{"formula": "hexagonal GaN(10-10)/RbI(100)", "xc": "r2SCAN+rVV10 with HSE06 band edges", "valence offset (film less substrate) [eV]": 0.904, "conduction offset (film less substrate) [eV]": -0.502}
{"formula": "BaSnO3(110)/Y2Ti2O7(110)", "xc": "r2SCAN+rVV10 with HSE06 band edges", "valence offset (film less substrate) [eV]": -0.0667, "conduction offset (film less substrate) [eV]": -1.98}
{"formula": "PbZrO3(001)/SnF4(001)", "xc": "r2SCAN+rVV10 with HSE06 band edges", "valence offset (film less substrate) [eV]": 4.80, "conduction offset (film less substrate) [eV]": 2.79}
{"formula": "cubic GeTe(100)/Sb2Se3(100)", "xc": "r2SCAN+rVV10 with HSE06 band edges", "valence offset (film less substrate) [eV]": 1.23, "conduction offset (film less substrate) [eV]": 0.172}
{"formula": "NaI(110)/AlGaAs2(112) [zincblende (110)]", "xc": "r2SCAN+rVV10 with HSE06 band edges", "valence offset (film less substrate) [eV]": -1.56, "conduction offset (film less substrate) [eV]": 1.15}
{"formula": "P63mc CdS(0001)A on Fm-3m Na2Se(111)", "xc": "r2SCAN+rVV10 with HSE06 band edges", "valence offset (film less substrate) [eV]": 0.278, "conduction offset (film less substrate) [eV]": -0.478}
{"formula": "CaZnF4(001)/SrZnF4(001)", "xc": "r2SCAN+rVV10 with HSE06 band edges", "valence offset (film less substrate) [eV]": 0.0302, "conduction offset (film less substrate) [eV]": 0.197}
{"formula": "TiPtGe(110)/rhombohedral CuAlO2(01-12)", "xc": "r2SCAN+rVV10 with HSE06 band edges", "valence offset (film less substrate) [eV]": 1.42, "conduction offset (film less substrate) [eV]": -0.569}
{"formula": "R-3m BaGeF6(11-20) on C2/c SrSiO3(10-1)", "xc": "r2SCAN+rVV10 with HSE06 band edges", "valence offset (film less substrate) [eV]": -2.65, "conduction offset (film less substrate) [eV]": -0.553}
{"formula": "hexagonal BN(0001)/CuInS2(101)", "xc": "r2SCAN+rVV10 with HSE06 band edges", "valence offset (film less substrate) [eV]": -1.26, "conduction offset (film less substrate) [eV]": 3.07}
{"formula": "SnO(001)/P(010)", "xc": "r2SCAN+rVV10 with HSE06 band edges", "valence offset (film less substrate) [eV]": 0.114, "conduction offset (film less substrate) [eV]": -0.0364}
{"formula": "Fm-3m NiO(100) on P42/mnm TiO2(100)", "xc": "r2SCAN+rVV10 with HSE06 band edges", "valence offset (film less substrate) [eV]": 0.754, "conduction offset (film less substrate) [eV]": 2.01}
{"formula": "CaS(100)/Si(100)", "xc": "r2SCAN+rVV10 with HSE06 band edges", "valence offset (film less substrate) [eV]": -1.85, "conduction offset (film less substrate) [eV]": 0.433}
{"formula": "BeF2(10-10)/ZnV2O6(001), fit 2", "xc": "r2SCAN+rVV10 with HSE06 band edges", "valence offset (film less substrate) [eV]": -3.22, "conduction offset (film less substrate) [eV]": 4.26}
{"formula": "P4/nmm LaOBr(001) on Fm-3m NaBr(100)", "xc": "r2SCAN+rVV10 with HSE06 band edges", "valence offset (film less substrate) [eV]": -0.413, "conduction offset (film less substrate) [eV]": -0.726}
{"formula": "K2O(110)/BaHBr(001)", "xc": "r2SCAN+rVV10 with HSE06 band edges", "valence offset (film less substrate) [eV]": 1.37, "conduction offset (film less substrate) [eV]": 0.501}
{"formula": "ZrSiO4(100)/Te(10-10)", "xc": "r2SCAN+rVV10 with HSE06 band edges", "valence offset (film less substrate) [eV]": -3.50, "conduction offset (film less substrate) [eV]": 2.58}
{"formula": "ZnTe(110)/RbSmS2(10-14)", "xc": "r2SCAN+rVV10 with HSE06 band edges", "remark": "4f levels left out", "valence offset (film less substrate) [eV]": 1.27, "conduction offset (film less substrate) [eV]": 0.210}
{"formula": "cubic ZnS(110)/CuInS2(110)", "xc": "r2SCAN+rVV10 with HSE06 band edges", "valence offset (film less substrate) [eV]": -0.965, "conduction offset (film less substrate) [eV]": 1.25}
{"formula": "SrF2(110)/BaHfN2(001), fit 2", "xc": "r2SCAN+rVV10 with HSE06 band edges", "valence offset (film less substrate) [eV]": -6.31, "conduction offset (film less substrate) [eV]": 0.617}
{"formula": "SrO(100)/cubic HfO2(111)", "xc": "r2SCAN+rVV10 with HSE06 band edges", "valence offset (film less substrate) [eV]": 2.72, "conduction offset (film less substrate) [eV]": 2.06}
{"formula": "F-43m CdSe(100) on I-42m Cu2CdSiTe4(001)", "xc": "r2SCAN+rVV10 with HSE06 band edges", "valence offset (film less substrate) [eV]": -0.423, "conduction offset (film less substrate) [eV]": -0.172}
{"formula": "CaSe(100)/KHoS2(0001), fit 2", "xc": "r2SCAN+rVV10 with HSE06 band edges", "remark": "4f levels left out", "valence offset (film less substrate) [eV]": -2.21, "conduction offset (film less substrate) [eV]": -2.55}
{"formula": "Fm-3m Li3Sb(100) on F-43m BeSe(100), fit 2", "xc": "r2SCAN+rVV10 with HSE06 band edges", "valence offset (film less substrate) [eV]": 1.60, "conduction offset (film less substrate) [eV]": -0.709}
{"formula": "C2/c Y2MoO6(100) on I4mm BaSrTi2O6(110) [perovskite (100)]", "xc": "r2SCAN+rVV10 with HSE06 band edges", "valence offset (film less substrate) [eV]": 0.154, "conduction offset (film less substrate) [eV]": 0.180}
{"formula": "RbCl(100)/K2S3(010)", "xc": "r2SCAN+rVV10 with HSE06 band edges", "valence offset (film less substrate) [eV]": -3.00, "conduction offset (film less substrate) [eV]": 0.928}
{"formula": "CdSnP2(110)/CdGeAs2(110)", "xc": "r2SCAN+rVV10 with HSE06 band edges", "valence offset (film less substrate) [eV]": -0.406, "conduction offset (film less substrate) [eV]": 0.339}
{"formula": "LiF(100)/ScF3(100)", "xc": "r2SCAN+rVV10 with HSE06 band edges", "valence offset (film less substrate) [eV]": 2.90, "conduction offset (film less substrate) [eV]": 5.96}
{"formula": "CsH(100)/Y6WO12(11-20)", "xc": "r2SCAN+rVV10 with HSE06 band edges", "valence offset (film less substrate) [eV]": 0.928, "conduction offset (film less substrate) [eV]": -0.267}
{"formula": "BaF2(111)/La3TaO7(110), fit 2", "xc": "r2SCAN+rVV10 with HSE06 band edges", "valence offset (film less substrate) [eV]": -3.61, "conduction offset (film less substrate) [eV]": 0.301}
{"formula": "HfS2(0001)/AlNbO4(001)", "xc": "r2SCAN+rVV10 with HSE06 band edges", "valence offset (film less substrate) [eV]": 1.40, "conduction offset (film less substrate) [eV]": -1.86}
{"formula": "Fm-3m MgO(100) on P63/mmc SrAgP(10-10)", "xc": "r2SCAN+rVV10 with HSE06 band edges", "valence offset (film less substrate) [eV]": -3.43, "conduction offset (film less substrate) [eV]": 2.32}